First-principles data

Task: estimate the r2SCAN+rVV10 with HSE06 band edges result for orthorhombic TiGe₂(111) deposited on rhombohedral NaInS₂(101̄4) (remark: this method failed a lab check: a barrier's change between two metals on one substrate).
Answer: Schottky barrier Φ_n 0.87 eV and Schottky barrier Φ_p 1.93 eV

Task: estimate the r2SCAN result for a Be₀.₆P₀.₄O₁.₆ gate dielectric on SiGe₃ (remark: a learned potential made the glass; this method failed its lab check).
Answer: gate dielectric density 2.199 g cm⁻³ and ion-clamped dielectric constant of the insulator 2.222

Q: What does r2SCAN+rVV10 with HSE06 band edges give for a cubic KMgH₃(110)/cubic CoAl₂O₄(110) stack?
A: The hole barrier from the film into the substrate is -0.25 eV and the electron barrier from the substrate into the film is -1.72 eV.

Task: estimate the r2SCAN+rVV10 with HSE06 band edges result for Pnma GaO2H(100) on F-43m YPtSb(100).
Answer: hole barrier from the film into the substrate -4.87 eV and electron barrier from the substrate into the film 0.01 eV

Task: estimate the HSE06 with spin–orbit coupling result for the AlGaAs (Al fraction 0.875)/GaAs heterojunction, (110) orientation, at the in-plane lattice constant of AlAs.
Answer: electron barrier from the first layer into the second layer -0.196 eV, hole barrier from the first layer into the second layer -0.522 eV, calculated E_g(first layer) 1.984 eV and calculated E_g(second layer) 1.266 eV

Q: What does r2SCAN with hybrid band edges give for a Sc₀.₆Mg₀.₄O₁.₃ gate dielectric on 4H-SiC (remark: a learned potential made the glass; this method failed a lab check: barrier for electrons)?
A: The electron barrier from the semiconductor into the insulator is 0.695 eV.

Q: What does r2SCAN+rVV10 give for GeO2 on Ge(001) (remark: not checked against measurements)?
A: The out-of-plane electronic dielectric constant of the film is 2.52.

Task: estimate the r2SCAN result for H_i at the TiC(111)/4H-SiC(0001̄) interface (at a coverage of 0.76 × 10¹⁴ atoms cm⁻²) (remark: an idealized interface; this method failed its lab check on Si and Ge).
Answer: ΔΦ_Bn (doped − undoped) 0.02 eV

Q: What does r2SCAN with HSE06 band edges give for Nb6C5 on Ga2AsSb(110) (remark: this method failed its lab check)?
A: The Schottky barrier Φ_n is 0.01 eV and the Schottky barrier Φ_p is 0.40 eV.

Q: What does r2SCAN+rVV10 with HSE06 band edges give for C2/c Ba2ZnO3(001) on Fd-3m Ge(100)?
A: The hole barrier from the film into the substrate is -2.99 eV and the electron barrier from the substrate into the film is 0.81 eV.

Task: estimate the r2SCAN+rVV10 result for Fd-3m LaRh2(111) on R-3m MgAl2Se4(0001) (remark: this method failed a lab check: work of separation).
Answer: work of separation 0.86 J m⁻²

Task: estimate the HSE06 result for Sb_Si substitutional defect at the C54 TiSi₂(010)/Si(001) interface (at a coverage of 1.35 × 10¹⁴ atoms cm⁻²) (remark: an idealized interface; the same calculation in r2SCAN failed its lab check).
Answer: ΔΦ_Bn (doped − undoped) -0.12 eV

Task: estimate the r2SCAN+rVV10 with dielectric-dependent hybrid r2SCAN band edges result for F-43m CdTe(100) on F-43m InSb(100), fit 2 (remark: this method missed its lab check).
Answer: electron barrier from the substrate into the film 0.93 eV

Task: estimate the r2SCAN+rVV10 with HSE06 band edges result for Pm-3m MgAu(100) on Fd-3m Ca2Ta2O7(100) (remark: this method failed a lab check: a barrier's change between two metals on one substrate).
Answer: Schottky barrier Φ_n 0.49 eV and Schottky barrier Φ_p 3.22 eV

Q: What does r2SCAN+rVV10 give for 1L-MoS₂ with a trigonal GeO₂(101̄0) overlayer (remark: an idealized interface; this method failed its lab check)?
A: The inverse interface capacitance 1/C_i (ions frozen) is 8.9 m²/F and the interface contribution to EOT (frozen ions) is 3.1 angstrom.

Task: estimate the HSE06 with spin–orbit coupling result for Cd0.75Mg0.25Se0.6875Te0.3125/GaSb on GaSb(110) (remark: this method failed a lab check: barrier for electrons).
Answer: electron barrier from the first layer into the second layer 0.295 eV